First-principles data

Crystal  Space group  Theory  Refractive index at long wavelengths  Electronic permittivity  Refractive index at 589 nm  Birefringence at long wavelengths  Birefringence at 589 nm  Abbe number
O8 P2 Sm1 Tb1  I-4m2  r2SCAN shifted to the HSE06 gap  1.74  3.02  1.75  0.076  0.079  71
F4 Fr1 Mo1  P4/mbm  r2SCAN+U shifted to the HSE06 gap  1.63  2.66  1.65  0.012  0.011  51